Calculated properties

Si-terminated NbSi2(10-12) with one Nb atom 4.1 Å below the surface replaced by C, C does not stay on-site when relaxed by rev-vdW-DF2 → C height above the topmost atoms of the clean surface -2.93 Å, off-center displacement of C 1.55 Å, closest carbon–silicon contact distance 1.84 Å, closest carbon–niobium contact distance 2.12 Å, net Bader charge of C -1.92 e, largest host-lattice atomic displacement u_max 0.34 Å
one C atom replacing one Si atom 0.6 Å under the Si-terminated (111) face of TiSi2 in the C54 structure, lattice constants ordered a < b < c by rev-vdW-DF2 (remark: the clean surface is partly reconstructed; a host atom moved far off its site) → C height above the topmost atoms of the clean surface -0.70 Å, off-center displacement of C 0.68 Å, closest carbon–silicon contact distance 1.85 Å, closest carbon–titanium contact distance 2.05 Å, net Bader charge of C -1.72 e, largest host-lattice atomic displacement u_max 1.46 Å
C in place of one Ir atom 0.8 Å below the Si-terminated IrSi(011) surface, axes b < a < c, C relaxes off the site by rev-vdW-DF2 → C height above the topmost atoms of the clean surface -0.10 Å, off-center displacement of C 1.59 Å, closest carbon–silicon contact distance 1.84 Å, closest carbon–iridium contact distance 1.93 Å, net Bader charge of C -1.46 e, largest host-lattice atomic displacement u_max 0.29 Å
Ti5Si3(0001) slab with one C atom substituted at the Si site 2.6 Å below its Si/Ti-terminated surface by rev-vdW-DF2 → C height above the topmost atoms of the clean surface -2.76 Å, off-center displacement of C 0.39 Å, closest carbon–titanium contact distance 2.22 Å, net Bader charge of C -1.84 e, largest host-lattice atomic displacement u_max 0.40 Å
activated complex for carbon diffusion into the (111) face of Al3Sc terminated by aluminum and scandium, C coverage 1.1 atoms/nm², between the most stable surface site and the most stable subsurface site up to 2.15 Å deep by rev-vdW-DF2 → C height above the topmost atoms of the clean surface -0.58 Å, closest carbon–aluminum contact distance 1.92 Å, closest carbon–scandium contact distance 2.19 Å, net Bader charge of C -2.36 e
subsurface interstitial C under the Ta(110) surface, 1.6 C atoms/nm², most stable site 2.15 to 4.3 Å deep by rev-vdW-DF2 → C height above the topmost atoms of the clean surface -3.37 Å, closest carbon–tantalum contact distance 2.06 Å, net Bader charge of C -1.80 e
CoAl(110) slab with one C atom substituted at the Al site 4.1 Å below its Al/Co-terminated surface, C does not stay on-site when relaxed by rev-vdW-DF2 → C height above the topmost atoms of the clean surface -3.43 Å, off-center displacement of C 1.03 Å, closest carbon–cobalt contact distance 1.86 Å, closest carbon–aluminum contact distance 2.09 Å, net Bader charge of C -0.94 e, largest host-lattice atomic displacement u_max 0.28 Å
subsurface interstitial C under the Ir(100) surface, 1.7 C atoms/nm², most stable site 2.15 to 4.3 Å deep by rev-vdW-DF2 (remark: the real surface reconstructs, unlike this one) → C height above the topmost atoms of the clean surface -3.69 Å, closest carbon–iridium contact distance 2.04 Å, net Bader charge of C -0.57 e
C substituting for one Ni atom at a depth of 2.1 Å in Al/Ni-terminated NiAl(110), C does not stay on-site when relaxed by rev-vdW-DF2 (remark: metastable, as the impurity lies over 1 eV lower away from the site) → C height above the topmost atoms of the clean surface -2.11 Å, off-center displacement of C 1.12 Å, closest carbon–nickel contact distance 1.97 Å, closest carbon–aluminum contact distance 2.03 Å, net Bader charge of C -2.21 e, largest host-lattice atomic displacement u_max 0.21 Å
C replacing one Rh atom at a depth of 0.5 Å in Si-terminated RhSi(011) (MnP structure), lattice constants ordered b < a < c, carbon displaced from the site upon relaxation by rev-vdW-DF2 → C height above the topmost atoms of the clean surface -0.75 Å, off-center displacement of C 0.92 Å, closest carbon–silicon contact distance 1.90 Å, closest carbon–rhodium contact distance 2.27 Å, net Bader charge of C -2.15 e, largest host-lattice atomic displacement u_max 0.74 Å
C in place of one Rh atom in the top plane of the Rh(100) surface, C relaxes off the site by rev-vdW-DF2 → C height above the topmost atoms of the clean surface 0.18 Å, off-center displacement of C 2.05 Å, closest carbon–rhodium contact distance 1.93 Å, net Bader charge of C -0.45 e, largest host-lattice atomic displacement u_max 0.19 Å
NiSi(010) slab with one C atom substituted at the Ni site 0.1 Å below its Ni/Si-terminated surface, lattice constants ordered b < a < c, carbon displaced from the site upon relaxation by rev-vdW-DF2 (remark: a host atom moved far off its site) → C height above the topmost atoms of the clean surface 0.27 Å, off-center displacement of C 1.78 Å, closest carbon–silicon contact distance 1.85 Å, closest carbon–nickel contact distance 2.11 Å, net Bader charge of C -2.17 e, largest host-lattice atomic displacement u_max 1.45 Å